Mg4Sn3S7 (Imm2) was studied in HSE06, where its calculated VBM–CBM gap equals 0.61 eV.

Within AM05, molybdenum(III) sulfide (P21/m) ((001) plane strained biaxially by +1.5%) (remark: doubtful: the average over energy may be far from the value at the Fermi level itself, and can even change the other way) is found to have a density of electronic states g(E) within roughly 0.2 eV on either side of the Fermi level of 0.443 states/eV per atom.